DFT results

With ωB97M-V/SMD//B3LYP-D4, we obtain for Si-O cleavage by aqueous HF/CH3COOH in a SiF$_3$-OSi(OH)$_3$ cluster representing SiO$_2$ (3 further explicit waters, etchant at 1 mol/L, its parts already together, associative path) (remark: this method missed its lab check) a Gibbs energy of the third intermediate relative to the separated reactants (adduct, 25 °C) of -0.9 kJ/mol, a Gibbs energy of the fourth transition state relative to the separated reactants (Si-O breaks, 25 °C) of 13.6 kJ/mol and a Gibbs energy of the product complex relative to the separated reactants (25 °C) of 6.3 kJ/mol.

Calculations on the reaction Nb(CH3)2Cl* → Nb(CH3)2* + Cl* on Si-terminated NbSi2(10-12) with harmonic transition-state theory on rev-vdW-DF2 (remark: this method missed its lab check on barriers; the surface itself rearranges) yield a log10 of the forward rate constant in s⁻¹ (200 °C) of 6.7, a log10 of the forward rate constant in s⁻¹ (300 °C) of 7.9 and a log10 of the forward rate constant in s⁻¹ (400 °C) of 8.8.